Q: What does ωB97M-V/SMD//B3LYP-D4 give for hydrolytic cleavage of the silicon–carbon bond of the low-k organosilicate model compound Si(OH)3-CH3 by H3O⁺ in aqueous acid (reactants plus 6 explicit H2O, etchant conc. 1 M, dissociative mechanism) (remark: this method missed its lab check; probably too high, as the hydronium must stay beside the bond)?
A: The Gibbs energy barrier at 25 °C (largest rise from the reactants or any minimum reached first) is 172.5 kJ/mol, the log10 of the Eyring rate per bond in s⁻¹ (25 °C, 1 mol/L of etchant) is -17.4 and the log10 of the second-order Eyring rate constant per bond in L mol⁻¹ s⁻¹ (25 °C, dilute limit) is -17.4.

Task: estimate the r2SCAN meta-GGA result for an O atom (bonded to 3 Ga; to 4 Ga without the defect; 2.73 Å from the defect) at an O vacancy holding two H (charge +2; as one H on metal and a hydroxyl; the missing O was bonded to 2 In and 1 Ga; nearest metals Ga at 1.9 Å, In at 2.3 Å, In at 2.4 Å, In at 3.4 Å and Ga at 3.5 Å) in a-InGaO (In:Ga = 1:2) (remark: such values missed their lab check; a learned potential made the glass; includes a lasting rearrangement of the glass).
Answer: quadrupole coupling C_Q of ¹⁷O 3.07 MHz and field-gradient asymmetry η 0.31

Q: What does r2SCAN+rVV10 give for Se-substituted polar orthorhombic ZrO2 (Pca2_1) with Se on 6.25% of the anion sites (free of stress, Zr32O60Se4 per cell, coherent 180° polarization switching through the tetragonal (t) phase) (remark: not checked against measurements; the tetragonal structure is no minimum here, so the path may pass by others)?
A: The switching barrier is 194.2 meV per formula unit, the energy of the reversed state relative to the start, with the dopants left in place is -0.1 meV per formula unit and the spontaneous polarization (half the charge switched along c) is 61.0 μC/cm².

Task: estimate the rev-vdW-DF2 result for the H-transfer step from adsorbed Mo(CH2CHCHCH2)2 to the Mo(110) surface, Mo(CH2CHCHCH2)2* → Mo(CH2CHCHCH2)(CH2CHCCH2)* + H*.
Answer: C-H distance in the transition state (breaking bond) 1.67 Å and net Bader charge on the adsorbate in the transition state -2.34 e

Q: What does TASK on r2SCAN+rVV10 geometries give for a shorted MIM capacitor with a wurtzite Al0.67Sc0.33N(0001) dielectric and Pt(111) electrodes (8 cation monolayers, zigzag cation ordering, fcc Pt electrodes strained to the film's in-plane lattice, abrupt single-domain, electrode metal of the first plane at the top interface swapped for W, P pointing from the bottom interface toward the top one) (remark: the same calculation in HSE06 missed its lab check; an electrode reconstructed)?
A: The electron barrier (interface that the polarization points away from) is 2.30 eV, the electron barrier (interface that the polarization points toward) is 1.93 eV, the hole barrier (interface that the polarization points away from) is 1.59 eV and the hole barrier (interface that the polarization points toward) is 1.96 eV.

Q: What does PBE0-D3(BJ) on r2SCAN+rVV10 geometries give for the reaction B-N + HBr → B-Br + H-N of one molecule with one B-N bond in non-crystalline sp² BN (one bond chosen for a low-lying TS, d(B–N) = 1.44 Å, ∠B–N–B = 106° and 112° from this bond, 3 N on the attacked B, 3 B on the leaving N) (remark: the same calculation in r2SCAN+rVV10 missed its lab check on reaction energies; the glass is a bond-switching model; the molecule falls apart with no barrier; the attacked bond doesn't fully break)?
A: The reaction energy (from the free gas and the empty glass, negative if favourable) is -1.27 eV.

Q: What does optB86b-vdW on r2SCAN geometries give for iridium diffusion by exchange with a vacancy in tungsten disilicide in I4/mmm (from substitutional Ir on the Si sublattice plus an Si vacancy, the most stable pair having Ir on an W site) (remark: not checked against measurements; may not be converged with the cell's size; the host rearranges differently round the pair and the lone vacancy)?
A: The solute-vacancy binding energy (positive if they attract) is 0.72 eV.

Task: estimate the r2SCAN meta-GGA result for a Ga atom (bonded to 4 O and 1 H; to 4 O without the defect; 1.92 Å from the defect) at interstitial H (charge -1; as H on metal; nearest metals Ga at 1.7 Å, Ga at 1.9 Å, Ga at 2.8 Å, Ga at 2.9 Å and In at 3.3 Å) in a-InGaZnO (In:Ga:Zn = 3:2:1) (remark: such values missed their lab check; a learned potential made the glass; usually not the lowest form at this charge).
Answer: quadrupole coupling C_Q of ⁷¹Ga 15.5 MHz and field-gradient asymmetry η 0.60

Q: What does PBE0-D3(BJ) on r2SCAN+rVV10 geometries give for the reaction Si-O + CH3OH → Si-OCH3 + H-O of one molecule with one Si-O bond in a-La2Si2O7 (for one 1.62 Å Si–O bond chosen for a low-energy transition state, attacked Si bonded to 4 O, leaving O bonded to 1 Si and 2 La at 85° and 125° to that bond) (remark: a learned potential made the glass)?
A: The computed gap of the cell at Γ (before the molecule comes) is 6.68 eV, the computed gap of the cell at Γ (with the molecule beside it, before it reacts) is 6.82 eV, the computed gap of the cell at Γ (at the transition state) is 6.85 eV and the computed gap of the cell at Γ (in the product) is 6.65 eV.

Task: estimate the r2SCAN on r2SCAN+rVV10 geometries result for a C atom (bonded to 3 H and Al) of intact adsorbed AlMe3 on AlN(0001) with 3/4 ML of F (1 ML = one per top-layer Al atom) (at a coverage of 1.00/nm²) (remark: the slab has an unscreened polarization field; a bond of the surface opens).
Answer: Bader charge of C (ground state) -0.76 e, Bader charge of C (with the core hole, counting its charge) -1.39 e and adsorbate's gain of Bader electrons with the core hole (which overstates the charge transfer) 0.12

Task: estimate the HSE06 hybrid DFT result for Pca21-phase ZrO2 doped with 3.12% La and 3.12% Sc (cation-site basis) and containing 1.56% compensating O vacancies (O-site basis) (no applied stress, one SQS realization with cell contents Zr30LaScO63) (remark: not checked against measurements).
Answer: mean optical permittivity 4.64

Q: What does r2SCAN on r2SCAN+rVV10 geometries give for an O atom (bonded to Si of the surface; accepting an H bond from N) of reacted O3 (split into OH (with H from the slab, on Si), O (on Si) and O (on N)) on β-Si3N4(0001) with 6.0 Si-H and 6.0 NH per nm² (coverage 0.67 per nm²) (remark: other products may be lower; less sure, as electrons probably drifted into a level that the hole pulls down)?
A: The Bader charge of O (with the core hole, counting its charge) is -0.80 e and the adsorbate's gain of Bader electrons with the core hole (which overstates the charge transfer) is 0.56.

Task: estimate the HSE06 on r2SCAN+rVV10 geometries result for Co-doped wurtzite ZnO with Co on 4.17% of cation sites (fully relaxed, one Zn46Co2O48 SQS, lowest unconstrained polarization switching pathway found for 48 f.u.) (remark: a structure has almost no gap, so the k-mesh may be too coarse).
Answer: computed band gap (at the transition state) 1.99 eV

Q: What does r2SCAN+rVV10 give for the band of the bend of CH bonded to two C and Ru (mixed with the C-C stretch of CH bonded to two C and Ru; the highest in wavenumber of 6 such; 2 modes per cell) at the reacting site after the step RuCp2 → Ru(C5H5)* + C5H5* on adsorbate-free Rh(111) (1.0 nm² surface cell) (remark: such values missed their lab check in r2SCAN+rVV10; the product may have lower forms)?
A: The harmonic wavenumber (intensity-weighted mean) is 1437 cm-1 and the harmonic wavenumber with D in place of H is 1320 cm-1.

Q: What does r2SCAN meta-GGA give for SnO2 in P42/mnm (rutile-type structure, in tension along [001], other stresses relaxed)?
A: The true tensile stress (at 1% tensile strain) is 3.21 GPa, the true tensile stress (at 2.5% tensile strain) is 7.60 GPa, the true tensile stress (at 5% tensile strain) is 14.1 GPa, the true tensile stress (at 7.5% tensile strain) is 19.6 GPa, the true tensile stress (at 10% tensile strain) is 24.1 GPa and the true tensile stress (at 12.5% tensile strain) is 27.7 GPa.

Task: estimate the r2SCAN meta-GGA result for a self-supporting film (orientation (100), thickness 1.06 nm) of titanium nitride in Fm-3m (5 atomic layers thick, top surface covered by an ordered nitrogen overlayer at 5.6 atoms nm⁻², T = 300 K, current ∥ [011], from atomic-sphere projections) (remark: the adsorbed layer is unstable against desorbing as molecules).
Answer: share of the ballistic conductance (on the adsorbed N) 0.8 %, share of the ballistic conductance (layer 1 from the top, Ti/N) 13.1 %, share of the ballistic conductance (layer 2 from the top, Ti/N) 20.8 %, share of the ballistic conductance (layer 3 from the top, Ti/N) 21.2 %, share of the ballistic conductance (layer 4 from the top, Ti/N) 23.4 % and share of the ballistic conductance (layer 5 from the top, Ti/N) 20.7 %

Task: estimate the HSE06 ΔSCF on r2SCAN+rVV10 geometries result for a surface Si atom (bonded to O and 2 Si, and to C of the adsorbate; 1.4 Å below the adsorbate-free surface's top heavy atom) beside reacted NiCp2 (inserted into a surface Si-Si bond) on Si(100)-(2×1) with one OH and one H coadsorbed on each dimer in a non-alternating arrangement along the row (at a coverage of 0.85/nm²) (remark: its lab check passed, but had no case like this; the surface is metastable, as it has a lower form; other products may be lower).
Answer: core-level Si 2p3/2 binding energy (from the vacuum level of the adsorbate-free surface, calibrated to one measured line) 104.73 eV and core-level Si 2p3/2 binding-energy shift (relative to the substrate's own line) 1.04 eV

Task: estimate the r2SCAN+rVV10//rev-vdW-DF2 result for the reaction Ni(iPr-amd)2* + H* → Ni(iPr-amd)* + HiPr-amd* on Al-terminated NiAl(100) (HiPr-amd: N,N'-diisopropylacetamidine, iPr-amd: N,N'-diisopropylacetamidinate) (remark: this method puts whole depositions too far uphill; an adsorbed state has a lower form, perhaps behind a barrier).
Answer: reaction energy (each species adsorbed separately) -5.71 eV

Task: estimate the LAK ΔSCF on r2SCAN geometries result for a Ga atom (with a share of the trapped electrons; neighbours O at 1.87, 1.89 and 1.91 Å; nearest metal In at 2.62 Å; 1.72 Å from the defect) at an O vacancy holding one H (charge -1; as H on metal; the missing O was bonded to 1 In and 2 Ga; nearest metals Ga at 1.7 Å, In at 1.8 Å, Ga at 2.1 Å, Ga at 3.0 Å and Ga at 3.5 Å) in amorphous In-Ga-Zn oxide (In:Ga:Zn = 2:3:1) (remark: not checked against measurements; a learned potential made the glass; the structure isn't a minimum in HSE06; metals trap two of the electrons, and in HSE06 such forms are almost never as stable as charge +1; includes a lasting rearrangement of the glass; without the cell's charged background, about 0.2 eV higher per unit of positive charge).
Answer: core-level Ga 2p binding-energy shift (relative to its element's mean in the defect-free film) -0.51 eV

Task: estimate the DFT (PBEsol) result for ruthenium solute at the Σ3[1-10](112) symmetrical tilt grain boundary in body-centered cubic tungsten (Γ = 1/0.74 atoms/nm²) (remark: only its sign in r2SCAN was checked against measurements).
Answer: Rice-Wang change in the work of separation per solute atom (negative if embrittling) (solute at its most stable site on either fracture surface) -0.65 eV

Q: What does PBEsol (partly with r2SCAN force constants) + T-matrix give for H on O's site in monoclinic HfO2 in P21/c (threefold O site, charge -1, H relaxed off the site) (remark: not checked against measurements; the defect's scattering is probably a little low; a charged defect's resonance can depend on the cell's size; the change in the bonds probably reaches beyond the atoms calculated; the host's anharmonic force constants fit less well than usual; rough, as an atom is too loosely held to be harmonic)?
A: The lowest resonant phonon-scattering frequency (sharp or broad, from the scattering phase shifts) is 2.3 THz.

Q: What does DFT-LDA give for polar orthorhombic (Pca21) HfO2 with Y on 6.25% of the cation sites and W on 3.12% of the cation sites (zero stress, single Hf29Y2WO64 SQS, single domain, axis 1 ∥ long axis, axis 3 ∥ P (fluorite reference)) (remark: not checked against measurements)?
A: The elastic constant C44 is 93 GPa, the elastic constant C55 is 97 GPa and the elastic constant C66 is 137 GPa.

Task: estimate the harmonic transition-state theory on rev-vdW-DF2 result for the reaction O3* → O2* + O* on Ru(10-15) precovered with 8.9 O per nm² (1.35 nm² cell) (remark: this method missed its lab check on clean surfaces' barriers; an adsorbed state may be short-lived; it may split as it lands; the layer rearranges into a higher form than its reference, and a lower one may exist; the search may have missed a lower arrangement of the layer; the barrier may be far too high, as the top wasn't joined to the reactant; no saddle, as the path falls straight to the products).
Answer: log10 of the forward rate constant in s⁻¹ (200 °C) 9.5, log10 of the forward rate constant in s⁻¹ (300 °C) 10.1 and log10 of the forward rate constant in s⁻¹ (400 °C) 10.6

Q: What does PBEsol ΔSCF on r2SCAN geometries give for the Zr(Y)-Ge(Y) associate in bixbyite yttrium oxide (charge 0, on the Y site with 6 O at 2.28 Å and the Y site with 6 O at 2.25 to 2.33 Å, atom: Zr with 6 O at 2.00 to 2.30 Å, part of the defect) (remark: such values missed their lab check, which had only other elements)?
A: The core-level Zr 3d binding-energy shift (relative to Zr on Y's site at charge +1) is -0.66 eV.

Q: What does HSE06//r2SCAN+rVV10 give for a rearranged form of hydroxylated tetragonal SrTiO3(001), SrO-ended, with OH that bridge two Sr and lattice OH, after replacing 1.7 OH per nm² by Cl (1.21 nm² cell)?
A: The shift of the vacuum level from the unmodified surface (against the potential deep in the slab) is 1.43 eV.

Task: estimate the r2SCAN meta-GGA result for Pca21-phase Hf0.5Zr0.5O2 doped with 6.25% Gd and 3.12% Si (cation-site basis) and containing 1.56% compensating O vacancies (O-site basis) (zero stress, single Zr15Hf14Gd2SiO63 SQS, single domain, axis 1 ∥ long axis, axis 3 ∥ P (fluorite reference)) (remark: not checked against measurements).
Answer: elastic constant C11 319 GPa, elastic constant C22 369 GPa, elastic constant C33 374 GPa, elastic constant C23 124 GPa, elastic constant C13 107 GPa and elastic constant C12 125 GPa

Task: estimate the HSE06 on r2SCAN geometries result for GaAlAs2 (P-4m2) with C on 3.12% of the As sites (6.8×10²⁰ cm⁻³) (ordered alloy, periodic array of neutral dopants, at the undoped r2SCAN lattice, no spin-orbit coupling) (remark: not checked against measurements).
Answer: dopant scattering potential for holes (rms matrix element times cell volume, between states 0.55 Å⁻¹ apart and 0.21 eV from the band edge) 61 eV Å³

Q: What does G0W0@ωB97X-D3(BJ)//ωB97X-D3(BJ) give for gaseous SnBr (name: tin monobromide) (remark: not checked against measurements)?
A: The binding energy of occupied level 7 (counted from the highest, with levels of like energy grouped) is 23.5 eV.

Task: estimate the DFT (PBEsol) result for an individual C atom on an uncovered InP(110) substrate (remark: not checked against measurements; the adatom is metastable, as it's lower once it enters or rearranges the surface).
Answer: adsorption energy from the free atom (negative if bound) -5.046 eV

Task: estimate the r2SCAN+rVV10//rev-vdW-DF2 result for the reaction Si(CH3)(N(C(CH3)(NCH3))(CH3))* → Me-amd* + SiCH3* on Co(0001) (Me-amd: N,N'-dimethylacetamidinate) (remark: the same calculation in rev-vdW-DF2 missed its lab check).
Answer: activation barrier from the adsorbed reactant 0.28 eV

Q: What does DD-PBE0 on HSE06 geometries give for the Be(i)-B(Ga) associate in wurtzite gallium nitride in P63mc (charge +1, spin 1/2, about Cs symmetry, nucleus: Ga with 4 N at 1.94 to 2.04 Å, 3.29 Å from the atom with the most spin) (remark: this charge is never the stable one)?
A: The quadrupole coupling eQVzz/h of ⁶⁹Ga is -14.1 MHz and the net spin on the atom (in its Voronoi cell) is 0.034 electrons.

Task: estimate the r2SCAN meta-GGA result for cleavage along the (101) plane of silica in P41212 (α-cristobalite structure, cut between atomic planes 0.43 Å apart, with O outermost on both sides).
Answer: rigid separation energy (at a rigid opening of 0.15 Å) 0.215 J/m², rigid separation energy (at a rigid opening of 0.3 Å) 0.686 J/m², rigid separation energy (at a rigid opening of 0.45 Å) 1.246 J/m², rigid separation energy (at a rigid opening of 0.6 Å) 1.810 J/m², rigid separation energy (at a rigid opening of 0.8 Å) 2.502 J/m² and rigid separation energy (at a rigid opening of 1.05 Å) 3.227 J/m²